Relaxed structures from a DFT study of an adatom of W on free-standing monolayer WSe2 (2H) under 4% biaxial tension

They can include metastable forms and reference structures, such as a clean host or a free molecule. Learned potentials proposed many of the starting structures, and made any amorphous part.

A slab (Se72W37), relaxed in r2SCAN+rVV10:
109
Lattice="20.5869 0 0 -10.2934 17.8287 0 0 0 19" pbc="T T F"
Se 17.157 2.196 7.792
Se 4.924 10.753 7.797
Se 12.196 10.789 7.792
Se 3.196 13.745 7.797
Se 6.584 13.706 7.836
Se 0.008 2.039 7.88
Se 3.439 1.991 7.884
Se 6.87 1.985 7.875
Se 10.297 1.979 7.883
Se 13.734 1.961 7.886
Se 5.152 4.947 7.877
Se 12.002 4.948 7.876
Se -1.705 5.013 7.87
Se 1.71 4.953 7.866
Se 8.578 4.957 7.883
Se 15.429 4.987 7.877
Se -3.431 7.924 7.866
Se -0.03 7.912 7.867
Se 3.382 7.861 7.877
Se 6.864 7.936 7.886
Se 10.282 7.942 7.886
Se 13.748 7.897 7.877
Se 1.602 10.83 7.868
Se -5.089 10.874 7.87
Se -1.741 10.876 7.867
Se 8.573 11.021 7.938
Se -6.808 13.845 7.88
Se 10.419 13.791 7.889
Se -3.434 13.862 7.866
Se -0.079 13.856 7.877
Se -5.134 16.84 7.884
Se -1.717 16.846 7.877
Se 1.727 16.834 7.886
Se 5.253 16.77 7.939
Se -8.554 16.852 7.874
Se 8.575 16.986 7.89
W 3.44 0.005 9.5
W 6.872 0.01 9.5
W 0.075 0.07 9.5
W 17.233 0.399 9.5
W 1.719 3.006 9.5
W 5.16 2.975 9.5
W 8.58 2.973 9.5
W 12.016 2.97 9.5
W 15.442 3.018 9.5
W -1.729 3.065 9.5
W 3.415 5.908 9.5
W 10.295 5.95 9.5
W 13.717 5.939 9.5
W -3.429 5.972 9.5
W 0.006 5.959 9.5
W 6.858 5.95 9.5
W -5.121 8.903 9.5
W -1.732 8.905 9.5
W 1.662 8.871 9.5
W 5.079 8.861 9.5
W 8.573 8.95 9.5
W 12.05 8.893 9.5
W 6.466 11.683 9.5
W -6.788 11.828 9.5
W 3.286 11.802 9.5
W 10.679 11.754 9.5
W -3.414 11.883 9.5
W -0.064 11.862 9.5
W 8.544 13.253 9.5
W 4.773 14.615 9.501
W -5.115 14.843 9.5
W 1.636 14.826 9.5
W -8.48 14.888 9.5
W -1.754 14.861 9.5
W 7.173 15.63 9.501
W 0.004 17.822 9.5
W 3.46 17.807 9.5
Se 0.009 2.039 11.12
Se 3.439 1.991 11.115
Se 6.869 1.985 11.124
Se 10.297 1.979 11.117
Se 13.734 1.962 11.114
Se 5.152 4.947 11.122
Se 12.002 4.949 11.124
Se -1.705 5.013 11.13
Se 1.71 4.953 11.133
Se 8.578 4.957 11.116
Se 15.429 4.987 11.123
Se -3.431 7.924 11.134
Se -0.03 7.912 11.133
Se 3.382 7.861 11.123
Se 6.864 7.936 11.114
Se 10.282 7.942 11.114
Se 13.749 7.897 11.123
Se 1.601 10.829 11.132
Se -5.089 10.874 11.13
Se -1.741 10.876 11.133
Se 8.573 11.021 11.062
Se -6.808 13.845 11.12
Se 10.419 13.791 11.111
Se -3.434 13.862 11.133
Se -0.08 13.856 11.123
Se -5.134 16.84 11.115
Se -1.718 16.846 11.123
Se 1.727 16.834 11.114
Se 5.253 16.77 11.062
Se -8.554 16.852 11.126
Se 8.575 16.986 11.111
Se 17.157 2.196 11.208
Se 4.924 10.752 11.203
Se 12.196 10.789 11.208
Se 3.196 13.745 11.203
Se 6.584 13.706 11.165

A slab (Se72W37), relaxed in HSE06:
109
Lattice="20.5122 0 0 -10.2561 17.7641 0 0 0 19" pbc="T T F"
Se 17.101 2.198 7.796
Se 4.902 10.71 7.801
Se 12.163 10.75 7.796
Se 3.18 13.693 7.801
Se 6.554 13.653 7.846
Se 0.015 2.036 7.884
Se 3.435 1.991 7.889
Se 6.853 1.982 7.878
Se 10.266 1.974 7.887
Se 13.69 1.959 7.89
Se 1.708 4.939 7.869
Se 5.14 4.933 7.881
Se 8.553 4.942 7.887
Se 11.965 4.934 7.88
Se -1.694 5 7.872
Se 15.379 4.973 7.88
Se 3.371 7.832 7.88
Se -3.413 7.898 7.868
Se -0.026 7.885 7.869
Se 6.846 7.91 7.89
Se 10.251 7.915 7.889
Se 13.706 7.87 7.88
Se -5.063 10.836 7.872
Se -1.731 10.838 7.869
Se 1.595 10.789 7.87
Se 8.546 10.992 7.944
Se 10.393 13.739 7.901
Se -6.776 13.798 7.884
Se -3.416 13.813 7.869
Se -0.078 13.806 7.88
Se 5.246 16.708 7.944
Se -8.508 16.799 7.875
Se -5.105 16.782 7.889
Se -1.704 16.788 7.881
Se 1.727 16.776 7.891
Se 8.549 16.934 7.901
W 3.438 0.011 9.5
W 6.856 0.015 9.5
W 0.093 0.074 9.5
W 17.172 0.405 9.5
W 1.719 3.002 9.5
W 5.151 2.969 9.5
W 8.556 2.965 9.5
W 11.979 2.962 9.5
W 15.389 3.014 9.5
W -1.717 3.062 9.5
W 0.011 5.941 9.5
W 3.407 5.888 9.5
W 6.84 5.933 9.5
W 10.264 5.931 9.5
W 13.675 5.921 9.5
W -3.411 5.954 9.5
W 1.658 8.84 9.5
W 5.062 8.827 9.5
W -5.095 8.872 9.5
W -1.722 8.875 9.5
W 8.55 8.92 9.5
W 12.015 8.859 9.5
W 6.441 11.637 9.5
W 10.646 11.708 9.5
W -6.754 11.785 9.5
W -3.396 11.841 9.5
W -0.062 11.819 9.5
W 3.269 11.756 9.5
W 8.514 13.2 9.5
W 4.752 14.563 9.5
W -8.436 14.847 9.5
W -5.088 14.791 9.5
W -1.744 14.809 9.5
W 1.629 14.773 9.5
W 7.141 15.576 9.5
W 3.453 17.747 9.5
W 0.011 17.76 9.5
Se 0.015 2.036 11.116
Se 3.435 1.991 11.111
Se 6.853 1.982 11.121
Se 10.266 1.974 11.113
Se 13.69 1.959 11.11
Se 1.708 4.939 11.131
Se 5.14 4.933 11.119
Se 8.553 4.942 11.113
Se 11.965 4.934 11.119
Se -1.694 5.001 11.127
Se 15.379 4.973 11.12
Se 3.371 7.832 11.12
Se -3.413 7.898 11.132
Se -0.026 7.885 11.13
Se 6.846 7.91 11.109
Se 10.251 7.915 11.11
Se 13.706 7.87 11.12
Se -5.063 10.836 11.127
Se -1.731 10.838 11.13
Se 1.595 10.789 11.13
Se 8.546 10.992 11.056
Se 10.393 13.739 11.099
Se -6.776 13.798 11.116
Se -3.416 13.813 11.131
Se -0.078 13.806 11.12
Se 5.246 16.708 11.056
Se -8.508 16.799 11.125
Se -5.105 16.782 11.111
Se -1.705 16.788 11.119
Se 1.727 16.776 11.11
Se 8.549 16.934 11.099
Se 17.101 2.198 11.204
Se 4.902 10.71 11.199
Se 12.163 10.75 11.203
Se 3.179 13.692 11.199
Se 6.555 13.653 11.154

A slab (Se72W37, charge +2, net moment 2 μB), relaxed in HSE06:
109
Lattice="20.5122 0 0 -10.2561 17.7641 0 0 0 19" pbc="T T F"
Se 8.369 16.67 7.596
Se 15.331 4.95 7.74
Se -3.427 7.94 7.714
Se 13.642 7.876 7.732
Se -5.093 10.826 7.715
Se 11.952 10.802 7.741
Se -1.673 10.876 7.74
Se 10.207 1.974 7.805
Se 13.633 1.982 7.771
Se 17.065 2.051 7.758
Se -0.066 2.243 7.792
Se 8.492 4.902 7.819
Se 11.911 4.919 7.77
Se 1.704 4.981 7.828
Se -1.751 5.054 7.763
Se 0.018 7.941 7.762
Se 3.432 7.898 7.803
Se 6.814 7.852 7.806
Se 10.216 7.855 7.771
Se 8.533 10.815 7.773
Se 1.744 10.878 7.771
Se 5.144 10.853 7.788
Se -6.755 13.721 7.763
Se -3.37 13.809 7.762
Se 0.037 13.834 7.771
Se 3.449 13.833 7.779
Se 6.854 13.789 7.776
Se 10.309 13.753 7.761
Se -8.353 16.589 7.796
Se -5.091 16.749 7.827
Se -1.699 16.787 7.802
Se 1.715 16.792 7.786
Se 5.115 16.805 7.775
Se 6.753 1.98 7.864
Se 5.092 4.858 7.864
Se 3.302 1.906 8.004
W 0.031 0.027 8.851
W 17.122 0.06 9.341
W 17.028 6.001 9.348
W 15.372 8.875 9.34
W 13.711 11.747 9.348
W 8.61 14.795 9.344
W 10.266 0.002 9.419
W 13.675 0.023 9.401
W 11.935 2.962 9.403
W 15.345 2.986 9.377
W 18.695 3.135 9.428
W 3.412 5.942 9.448
W 10.222 5.901 9.408
W 13.634 5.923 9.367
W -0.022 6.005 9.409
W 11.947 8.845 9.367
W -1.713 8.914 9.36
W 1.718 8.916 9.399
W 5.135 8.889 9.42
W 8.532 8.854 9.405
W -3.393 11.823 9.36
W 6.858 11.831 9.403
W 10.259 11.795 9.379
W 0.026 11.858 9.382
W 3.445 11.862 9.401
W 12.064 14.622 9.43
W -5.067 14.742 9.409
W -1.675 14.793 9.398
W 1.74 14.816 9.401
W 5.162 14.823 9.393
W -3.404 17.747 9.447
W 5.054 2.918 9.523
W 8.508 2.944 9.452
W 6.804 5.895 9.453
W 1.584 3.113 9.565
W -6.766 17.58 9.565
Se 8.817 16.934 10.804
W 0.909 0.525 10.962
Se 10.25 1.968 11.044
Se 13.657 1.993 11.017
Se 17.047 2.024 10.999
Se 11.947 4.937 11.014
Se 15.342 4.97 10.983
Se -1.825 5.13 11.007
Se -3.448 7.947 10.975
Se 3.419 7.942 11.04
Se 6.83 7.891 11.045
Se 10.25 7.876 11.015
Se 13.664 7.888 10.979
Se -0.019 7.974 11.013
Se -5.097 10.804 10.975
Se 8.555 10.829 11.018
Se 11.976 10.801 10.984
Se -1.693 10.865 10.99
Se 1.726 10.887 11.016
Se 5.145 10.874 11.029
Se -6.725 13.617 11.008
Se -3.36 13.761 11.012
Se 0.036 13.816 11.015
Se 3.457 13.839 11.019
Se 6.898 13.846 10.989
Se 10.277 13.75 11.001
Se -1.668 16.754 11.039
Se 1.734 16.783 11.028
Se 5.187 16.816 10.986
Se 6.816 1.947 11.093
Se 5.094 4.929 11.093
Se 8.532 4.925 11.059
Se 1.691 5.11 11.095
Se -4.984 16.673 11.095
Se 3.238 1.868 11.207
Se -0.214 2.64 11.404
Se -8.076 16.26 11.403

A slab (Se72W37, charge +1, net moment 1 μB), relaxed in HSE06:
109
Lattice="20.5122 0 0 -10.2561 17.7641 0 0 0 19" pbc="T T F"
Se -0.011 2.03 7.187
Se 3.43 2.03 7.188
Se 6.846 1.989 7.199
Se 10.262 1.984 7.19
Se 13.669 1.984 7.19
Se 17.085 1.989 7.198
Se -1.726 4.927 7.222
Se 1.71 4.925 7.235
Se 5.145 4.927 7.222
Se 8.554 4.951 7.204
Se 11.966 4.952 7.202
Se 15.377 4.951 7.204
Se -3.426 7.9 7.218
Se -0.004 7.882 7.219
Se 3.423 7.882 7.219
Se 6.845 7.9 7.219
Se 10.262 7.914 7.222
Se 13.669 7.914 7.222
Se -1.712 10.846 7.218
Se 1.709 10.838 7.211
Se 5.131 10.846 7.219
Se -5.14 10.873 7.24
Se 8.559 10.873 7.24
Se -3.42 13.802 7.231
Se 0.004 13.799 7.199
Se 3.415 13.799 7.199
Se 6.839 13.802 7.231
Se -5.061 16.711 7.173
Se 8.48 16.711 7.173
Se -1.677 16.763 7.184
Se 1.71 16.769 7.184
Se 5.096 16.763 7.184
Se 11.965 10.886 7.255
Se -6.91 13.884 7.36
Se 10.329 13.884 7.361
Se -8.546 16.796 7.393
W 6.883 -0.001 8.798
W 10.27 0.001 8.804
W 13.662 0.001 8.804
W 17.049 -0.001 8.797
W 3.591 0.106 8.786
W 20.34 0.106 8.785
W 5.136 2.947 8.835
W 18.796 2.948 8.835
W 8.559 2.971 8.815
W 11.966 2.97 8.81
W 15.372 2.971 8.815
W -0.008 5.91 8.841
W 3.427 5.91 8.841
W 6.85 5.925 8.834
W 10.26 5.93 8.828
W 13.671 5.93 8.828
W 17.081 5.925 8.834
W -5.129 8.885 8.843
W -1.71 8.874 8.837
W 1.709 8.868 8.834
W 5.129 8.874 8.837
W 8.548 8.885 8.844
W -3.408 11.835 8.849
W 0.004 11.831 8.828
W 3.415 11.831 8.828
W 6.827 11.835 8.849
W -1.69 14.798 8.821
W 1.71 14.797 8.812
W 5.109 14.798 8.822
W 1.709 2.96 8.869
W 11.966 8.892 8.852
W -6.832 11.839 8.885
W 10.251 11.839 8.886
W -5.09 14.802 8.878
W 8.509 14.802 8.878
W -8.547 14.88 9.095
Se 6.872 1.964 10.431
Se 10.267 1.975 10.426
Se 13.665 1.975 10.426
Se 17.059 1.964 10.431
Se 8.56 4.934 10.446
Se 11.966 4.934 10.441
Se 15.371 4.934 10.446
Se 1.709 10.845 10.448
Se 0.014 13.811 10.439
Se 3.405 13.811 10.439
Se -5.044 16.801 10.444
Se -1.678 16.78 10.429
Se 1.71 16.776 10.426
Se 5.097 16.78 10.429
Se 8.463 16.802 10.444
W 1.709 0.013 10.542
Se -1.73 4.93 10.452
Se 5.149 4.93 10.452
Se 1.709 4.953 10.464
Se -3.421 7.893 10.457
Se -0.002 7.888 10.455
Se 3.421 7.888 10.455
Se 6.84 7.893 10.457
Se 10.256 7.892 10.459
Se 13.675 7.892 10.459
Se -5.106 10.84 10.477
Se -1.695 10.845 10.457
Se 5.113 10.846 10.457
Se 8.525 10.84 10.477
Se 11.966 10.844 10.496
Se -6.737 13.77 10.532
Se -3.367 13.808 10.469
Se 6.786 13.808 10.469
Se 10.156 13.77 10.532
Se 0.012 2.021 10.565
Se 3.407 2.021 10.565
Se -8.546 15.904 11.827

A slab (Se72W37, charge +2), relaxed in HSE06:
109
Lattice="20.5122 0 0 -10.2561 17.7641 0 0 0 19" pbc="T T F"
Se -0.005 2.028 7.231
Se 3.425 2.028 7.232
Se 6.84 1.99 7.239
Se 10.26 1.984 7.234
Se 13.671 1.984 7.233
Se 17.091 1.99 7.239
Se 8.555 4.947 7.243
Se 11.966 4.949 7.239
Se 15.377 4.947 7.243
Se -3.426 7.899 7.248
Se -0.005 7.889 7.247
Se 3.425 7.889 7.247
Se 6.846 7.899 7.248
Se -1.711 10.849 7.249
Se 1.71 10.846 7.238
Se 5.13 10.849 7.249
Se 0.006 13.807 7.235
Se 3.414 13.807 7.234
Se -5.08 16.717 7.23
Se 8.5 16.717 7.229
Se -1.689 16.772 7.233
Se 1.71 16.778 7.226
Se 5.108 16.772 7.232
Se -1.727 4.926 7.256
Se 1.71 4.949 7.25
Se 5.146 4.926 7.256
Se 10.263 7.911 7.257
Se 13.669 7.911 7.257
Se -5.137 10.87 7.274
Se 8.557 10.87 7.273
Se 11.966 10.885 7.285
Se -3.408 13.802 7.257
Se 6.827 13.802 7.256
Se -8.546 16.759 7.325
Se -6.907 13.889 7.419
Se 10.328 13.889 7.418
W 6.859 0.006 8.845
W 10.267 0.005 8.85
W 13.665 0.005 8.849
W 17.073 0.006 8.844
W 3.484 0.063 8.816
W 20.448 0.063 8.815
W 1.71 2.992 8.883
W 5.137 2.95 8.876
W 8.553 2.969 8.859
W 11.966 2.972 8.854
W 15.379 2.969 8.858
W 18.795 2.95 8.876
W -0.004 5.917 8.87
W 3.424 5.917 8.87
W 6.849 5.927 8.87
W 10.261 5.928 8.866
W 13.671 5.928 8.866
W 17.083 5.927 8.869
W -5.127 8.881 8.877
W -1.712 8.876 8.867
W 1.71 8.876 8.862
W 5.132 8.876 8.867
W 8.546 8.881 8.877
W 11.966 8.894 8.887
W -6.832 11.83 8.919
W -3.405 11.84 8.881
W 0.007 11.835 8.86
W 3.413 11.835 8.86
W 6.825 11.84 8.881
W 10.251 11.83 8.919
W -5.067 14.797 8.913
W -1.692 14.798 8.86
W 1.71 14.804 8.85
W 5.111 14.798 8.86
W 8.487 14.797 8.913
W -8.546 14.957 9.154
Se 6.866 1.968 10.479
Se 10.265 1.978 10.471
Se 13.667 1.977 10.471
Se 17.066 1.968 10.478
Se -1.725 4.939 10.485
Se 5.145 4.939 10.485
Se 8.558 4.937 10.485
Se 11.966 4.936 10.484
Se 15.374 4.937 10.485
Se 1.71 4.972 10.497
Se -3.418 7.894 10.492
Se -0.001 7.895 10.484
Se 3.421 7.895 10.484
Se 6.838 7.895 10.492
Se 10.256 7.892 10.495
Se 13.676 7.892 10.495
Se -5.1 10.836 10.511
Se -1.692 10.847 10.489
Se 1.71 10.849 10.481
Se 5.112 10.847 10.488
Se 8.52 10.837 10.51
Se 11.966 10.843 10.536
Se -3.355 13.803 10.512
Se 0.016 13.813 10.476
Se 3.404 13.813 10.476
Se 6.775 13.803 10.511
Se -5.081 16.795 10.474
Se -1.689 16.783 10.47
Se 1.71 16.779 10.471
Se 5.109 16.782 10.469
Se 8.501 16.795 10.474
W 1.709 0.032 10.649
Se 0.037 2.027 10.573
Se 3.381 2.027 10.574
Se -6.711 13.766 10.554
Se 10.131 13.766 10.553
Se -8.546 15.811 11.774

A slab (Se72W37), relaxed in HSE06:
109
Lattice="20.5122 0 0 -10.2561 17.7641 0 0 0 19" pbc="T T F"
Se 8.081 16.508 7.538
Se 17.092 2.035 7.834
Se -3.417 7.929 7.847
Se -5.098 10.84 7.847
Se 6.722 13.686 7.801
Se 10.308 13.785 7.835
Se 4.958 16.742 7.801
Se 10.229 1.98 7.909
Se 13.636 1.981 7.859
Se 8.523 4.921 7.928
Se 11.941 4.933 7.878
Se -1.707 5.03 7.894
Se 1.748 5.05 7.924
Se 15.366 4.951 7.852
Se 0.013 7.941 7.888
Se 3.435 7.917 7.916
Se 6.83 7.868 7.909
Se 10.243 7.874 7.878
Se 13.663 7.888 7.855
Se 5.104 10.823 7.874
Se 8.534 10.818 7.859
Se 11.971 10.831 7.852
Se -1.689 10.867 7.864
Se 1.71 10.859 7.879
Se -6.754 13.77 7.895
Se -3.373 13.804 7.888
Se 0.004 13.815 7.879
Se 3.368 13.787 7.853
Se -5.009 16.752 7.924
Se -1.682 16.78 7.916
Se 1.669 16.772 7.874
Se 6.805 1.982 7.977
Se 5.119 4.901 7.977
Se 3.363 1.941 8.14
Se 0.053 2.184 8.056
Se -8.338 16.718 8.056
W 9.931 17.576 8.786
W 8.449 14.73 9.326
W 6.726 17.716 9.326
W 5.077 14.774 9.442
W 10.275 0.001 9.523
W 13.626 -0.001 9.476
W 11.956 2.967 9.501
W 15.365 2.963 9.454
W -1.753 3.091 9.532
W 10.252 5.919 9.513
W 13.663 5.923 9.478
W -3.45 5.982 9.474
W 0.014 6.017 9.538
W -1.714 8.913 9.487
W 1.713 8.919 9.518
W 5.139 8.898 9.523
W 8.547 8.87 9.501
W 11.961 8.87 9.479
W 15.383 8.881 9.468
W -6.801 11.785 9.474
W -3.394 11.823 9.487
W 0.01 11.848 9.498
W 3.412 11.839 9.496
W 6.812 11.801 9.477
W 10.249 11.824 9.454
W -8.455 14.701 9.532
W -5.038 14.767 9.539
W -1.675 14.788 9.518
W 1.703 14.799 9.496
W 5.119 2.955 9.629
W 8.547 2.958 9.557
W 6.835 5.922 9.557
W 3.439 5.989 9.572
W -3.35 17.747 9.572
W 1.7 3.261 9.7
W -6.582 17.605 9.701
W 1.079 0.622 10.416
Se 8.591 16.803 10.788
Se 17.068 1.922 11.029
Se 6.822 13.812 11.042
Se 10.198 13.82 11.03
Se 5.117 16.765 11.042
Se 10.281 1.976 11.147
Se 13.679 1.978 11.095
Se 11.973 4.94 11.116
Se 15.371 4.933 11.083
Se -1.777 5.074 11.119
Se -3.438 7.93 11.099
Se 6.852 7.915 11.147
Se 10.265 7.899 11.116
Se 13.672 7.894 11.092
Se -0.019 7.98 11.137
Se -5.107 10.821 11.099
Se 11.958 10.845 11.083
Se -1.699 10.861 11.115
Se 1.712 10.882 11.13
Se 5.126 10.871 11.128
Se 8.552 10.857 11.095
Se -6.75 13.688 11.119
Se -3.354 13.757 11.138
Se 0.024 13.805 11.13
Se 3.419 13.816 11.104
Se 1.721 16.768 11.127
Se 6.869 1.967 11.204
Se 8.563 4.944 11.159
Se 5.138 4.965 11.204
Se 3.437 7.975 11.158
Se -1.631 16.752 11.158
Se 3.377 1.95 11.272
Se 1.733 5.199 11.265
Se -4.887 16.665 11.265
Se -0.08 2.53 11.461
Se -8.104 16.43 11.462

A slab (Se72W37, charge -1, net moment 1 μB), relaxed in HSE06:
109
Lattice="20.5122 0 0 -10.2561 17.7641 0 0 0 19" pbc="T T F"
Se 8.169 16.559 7.53
Se 13.648 1.98 7.815
Se 17.11 2.024 7.83
Se 11.942 4.931 7.828
Se 15.37 4.941 7.815
Se -3.42 7.92 7.799
Se 0.008 7.932 7.835
Se 10.241 7.876 7.828
Se 13.661 7.887 7.807
Se -5.107 10.842 7.799
Se 5.11 10.832 7.816
Se 8.539 10.829 7.816
Se 11.964 10.84 7.815
Se -1.693 10.865 7.806
Se 1.71 10.86 7.816
Se 6.753 13.72 7.768
Se -3.383 13.804 7.836
Se 0.005 13.815 7.816
Se 3.382 13.795 7.796
Se 10.308 13.806 7.83
Se 1.68 16.773 7.816
Se 5.002 16.752 7.768
Se 6.793 1.973 7.927
Se 10.229 1.978 7.852
Se 5.106 4.896 7.927
Se 8.518 4.917 7.872
Se -1.708 5.002 7.866
Se 1.73 5.026 7.889
Se 3.429 7.914 7.856
Se 6.828 7.869 7.852
Se -6.778 13.784 7.867
Se -5.038 16.748 7.889
Se -1.687 16.776 7.856
Se 0.032 2.149 8.03
Se -8.379 16.717 8.031
Se 3.344 1.93 8.114
W 9.951 17.588 8.979
W 8.453 14.749 9.332
W 6.744 17.71 9.332
W 11.955 2.962 9.448
W 15.364 2.96 9.425
W 13.66 5.922 9.431
W -3.451 5.979 9.433
W -1.716 8.913 9.432
W 8.543 8.872 9.448
W 11.959 8.869 9.431
W 15.381 8.88 9.417
W -6.804 11.786 9.433
W -3.395 11.821 9.432
W 0.009 11.848 9.435
W 3.411 11.842 9.434
W 6.812 11.808 9.427
W 10.245 11.825 9.425
W 1.705 14.797 9.434
W 5.082 14.777 9.398
W 3.376 17.759 9.427
W 8.543 2.954 9.499
W -1.76 3.089 9.529
W 6.83 5.921 9.499
W 10.247 5.916 9.458
W 0.008 6.019 9.497
W 3.427 5.994 9.518
W 1.711 8.922 9.457
W 5.134 8.9 9.461
W -8.461 14.696 9.53
W -5.04 14.761 9.497
W -1.673 14.784 9.457
W -3.351 17.734 9.518
W 0.019 17.76 9.461
W 5.114 2.952 9.583
W 1.696 3.257 9.688
W -6.587 17.604 9.688
W 1.117 0.644 10.54
Se 8.52 16.762 10.87
Se 17.054 1.925 11.02
Se 13.669 1.971 11.05
Se 15.366 4.937 11.042
Se -3.438 7.934 11.048
Se 13.671 7.893 11.042
Se -5.104 10.819 11.048
Se 11.958 10.838 11.043
Se 3.414 13.813 11.046
Se 6.806 13.801 11.011
Se 10.195 13.807 11.02
Se 5.1 16.758 11.011
Se 6.871 1.958 11.147
Se 10.276 1.969 11.086
Se 8.556 4.94 11.1
Se 11.966 4.936 11.062
Se 5.132 4.971 11.147
Se -1.78 5.089 11.09
Se 6.843 7.914 11.086
Se 10.258 7.895 11.062
Se -0.019 7.989 11.083
Se 3.432 7.982 11.098
Se -1.697 10.863 11.056
Se 1.711 10.885 11.066
Se 5.12 10.871 11.066
Se 8.541 10.851 11.05
Se -6.738 13.677 11.091
Se -3.346 13.753 11.083
Se 0.027 13.803 11.066
Se -1.627 16.745 11.098
Se 1.719 16.762 11.066
Se 3.401 1.964 11.245
Se 1.729 5.217 11.223
Se -4.873 16.652 11.223
Se -0.09 2.576 11.47
Se -8.069 16.398 11.47

A slab (Se72W37, charge -1, net moment 5 μB), relaxed in HSE06:
109
Lattice="20.5122 0 0 -10.2561 17.7641 0 0 0 19" pbc="T T F"
Se 3.411 1.968 7.597
Se 6.855 1.976 7.563
Se 10.279 1.977 7.588
Se -0.056 2.171 7.619
Se 5.137 4.948 7.567
Se 8.567 4.941 7.588
Se 11.986 4.932 7.629
Se -1.738 5.044 7.622
Se 1.708 5.024 7.58
Se -3.441 7.914 7.637
Se -0.013 7.936 7.601
Se 3.422 7.928 7.576
Se 6.856 7.905 7.595
Se 10.269 7.899 7.625
Se 13.671 7.889 7.645
Se -5.14 10.845 7.634
Se -1.723 10.856 7.603
Se 1.697 10.863 7.588
Se 5.125 10.859 7.601
Se -3.414 13.786 7.6
Se -0.005 13.802 7.585
Se 3.408 13.801 7.624
Se -8.392 16.618 7.584
Se -5.037 16.721 7.551
Se -1.683 16.756 7.565
Se 1.698 16.762 7.598
Se 13.708 1.972 7.657
Se 15.395 4.906 7.67
Se 8.566 10.868 7.662
Se 11.949 10.863 7.673
Se -6.839 13.768 7.677
Se 6.854 13.836 7.743
Se 5.092 16.732 7.688
Se 17.136 1.876 7.819
Se 10.196 13.862 7.786
Se 8.674 16.871 8.101
W 0.557 0.285 9.169
W 5.146 2.97 9.176
W 8.557 2.958 9.191
W 11.964 2.952 9.238
W 1.71 3.083 9.206
W 6.843 5.92 9.195
W 10.26 5.917 9.228
W 0.003 5.997 9.235
W 3.438 5.964 9.189
W -1.713 8.908 9.234
W 1.708 8.904 9.206
W 5.127 8.882 9.204
W 8.551 8.868 9.241
W -3.415 11.833 9.235
W -0.01 11.842 9.212
W 3.394 11.82 9.222
W -5.082 14.785 9.232
W -1.703 14.79 9.202
W 1.677 14.783 9.22
W -6.703 17.689 9.178
W -3.374 17.752 9.177
W -0.012 17.758 9.197
W 15.379 2.957 9.316
W -1.701 3.177 9.312
W 13.68 5.918 9.262
W -3.43 5.967 9.273
W 11.963 8.871 9.264
W 15.376 8.891 9.258
W 6.802 11.79 9.265
W 10.256 11.831 9.321
W 13.692 11.807 9.281
W -8.498 14.746 9.338
W 5.049 14.756 9.309
W 3.348 17.743 9.261
W 8.474 14.723 9.486
W 6.621 17.629 9.468
Se 3.442 1.969 10.766
Se 6.844 1.973 10.792
Se 10.237 1.964 10.825
Se 5.135 4.932 10.8
Se 8.539 4.921 10.818
Se 1.755 5.028 10.834
Se 3.424 7.911 10.818
Se 6.826 7.874 10.827
Se 0.014 7.951 10.848
Se -1.703 10.868 10.849
Se 1.689 10.851 10.835
Se -3.385 13.808 10.844
Se -0.022 13.805 10.833
Se -5.018 16.77 10.829
Se -1.701 16.771 10.812
Se 1.627 16.756 10.843
Se 13.637 1.965 10.886
Se 17.131 1.985 10.926
Se 11.953 4.925 10.856
Se 15.379 4.95 10.9
Se -1.703 5.106 10.926
Se -3.421 7.94 10.874
Se 10.247 7.871 10.862
Se 13.673 7.888 10.878
Se -5.102 10.846 10.882
Se 5.082 10.806 10.851
Se 8.523 10.808 10.887
Se 11.979 10.821 10.905
Se -6.75 13.766 10.897
Se 3.329 13.756 10.871
Se 0.043 2.265 10.983
Se 6.692 13.65 10.951
Se 10.277 13.764 10.992
Se -8.249 16.699 10.983
Se 4.849 16.689 10.981
Se 7.848 16.389 11.449
W 9.935 17.563 11.367
